Computed values

r2SCAN meta-GGA predicts that the N–N complex (N_C–N_i) in 4H-silicon carbide (4H polytype, charge 0, Cs symmetry, local vibrational mode: the highest of 5, shared by the defect's N and N) has a share of the mode's kinetic energy (on the other of the defect's two N) of 0.51, a share of the mode's kinetic energy (on one of the defect's two N) of 0.47 and an angle of the motion from the c axis (for the other of the defect's two N) of 68 degrees.